HSE06 predicts that tetragonal TlNa4I5 (I4/m, #87) has a theoretical band gap of 3.75 eV. r2SCAN gives orthorhombic ReNbB (Pmma, #51) a formation energy of -0.58 eV per atom. HSE06 gives Ba2HfSnO6 (R-3m) a theoretical band gap of 4.58 eV. HSE06 predicts that Rb2AgAsSe4 (I-42m) has a theoretical least direct gap of 1.72 eV. r2SCAN+U predicts that orthorhombic TiCrO4 (Pmn21, #31) has a bulk modulus of 231 GPa. HSE06 predicts that demicheleite-(I) (bismuth sulfoiodide) (Pnma, #62) has a theoretical band gap of 2.57 eV. As measured, it has an optical gap of 1.64 eV (optical absorption). r2SCAN+rVV10 gives monoclinic FeTl3F6 (P21/c, #14) a formation energy of -2.24 eV per atom. an optimally tuned hybrid (PBE-based) predicts that K4Hf5O12 (P-3m1) has a tuned share of exact exchange at short range of 28.1 % and a spread of the Wannier function that it's tuned on of 1.17 Å². r2SCAN+rVV10 predicts that Ba2CuO2Br2 (P21/m) has a largest atomic moment of 0.49 μB, a magnetisation of 0.00 T and a lead of parallel spins over the best other order of -168 meV per magnetic atom. r2SCAN+rVV10 gives triclinic cesium dicyanamide (P1, #1) a bulk modulus of 31 GPa. r2SCAN gives monoclinic Cu2Li2GeO5 (C2, #5) a largest atomic moment of 0.62 μB, a magnetisation of 0.00 T and a lead of parallel spins over the best other order of -3 meV per magnetic atom. PBE gives tetragonal In2Ba3O5I2 (I4/mmm, #139) a magnetic moment of 0.00 μB per atom. r2SCAN+rVV10 predicts that tetragonal TiCu2Rb2S4 (P42/mcm, #132) has a density of 3.88 g/cm³, an energy above competing phases of -84 meV/atom and a cohesive energy of 4.26 eV/atom. PBE0 predicts that rhombohedral barium hexafluoroplumbate (R-3m, #166) has a theoretical least direct gap of 6.30 eV and a density of 5.89 g/cm³. r2SCAN+rVV10 predicts that tetragonal MnCoSe2 (P-4m2, #115) has a formation energy of -0.57 eV per atom. HSE06 gives tetragonal PdNa2H2 (I4/mmm, #139) a theoretical band gap of 0.00 eV. r2SCAN gives tetragonal HfSrN2 (P4/nmm, #129) a formation energy of -1.62 eV per atom. r2SCAN gives K3AgO2 (Ibam) a theoretical band gap of 2.24 eV. an optimally tuned hybrid (PBE-based) gives tetragonal CdBa2H6 (I4/mmm, #139) a tuned share of exact exchange at short range of 33.6 % and a spread of the Wannier function that it's tuned on of 2.45 Å². PBE gives AuGa2 (Fm-3m) a density of 9.33 g/cm³, a cohesive energy of 3.01 eV/atom and a states at Fermi level of 0.33 per eV per atom. r2SCAN gives hexagonal CoWP (P-62m, #189) a density of 12.63 g/cm³, an energy above competing phases of 5 meV/atom, a cohesive energy of 5.72 eV/atom and a states at Fermi level of 0.64 per eV per atom. r2SCAN predicts that tetragonal ZrPbO4 (P-421m, #113) has a formation energy of -2.32 eV per atom. r2SCAN gives CsHgCl (P63/mmc) a formation energy of -1.41 eV per atom. a study of an altermagnet's splitting in HSE06 (with r2SCAN+U's k-mesh correction) predicts that monoclinic MoCrF6 (P21/c, #14) (remark: from a coarse k-mesh) has a mean altermagnetic splitting in HSE06 of 0.010 eV.